Task: estimate the PET-OMAD-S (machine-learned potential) result for MgHfZn4 [P6/mmm, no. 191] (remark: without LO-TO splitting).
Answer: highest zone-center phonon frequency 268 cm⁻¹

Task: estimate the DFT (r2SCAN) result for In2BiP [P-4m2, no. 115].
Answer: volume 31.6 Å³ per atom

Q: What does DFT (PBEsol) give for Ti2S3 [C2/m]?
A: The formation energy is -1.52 eV per atom.

Task: estimate the DFT (PBEsol) result for Cs2Sb2STe3 [P1, no. 1].
Answer: mean electron effective mass 0.49 electron masses